Computed values

rock-salt LiCl (Fm-3m), +1% biaxial strain in the (001) plane by r²SCAN -> m_e* 0.47 m_e
TiZr2SiO8 (Cmm2) by GGA-PBE (remark: doubtful) -> m_e* 1.71 m_e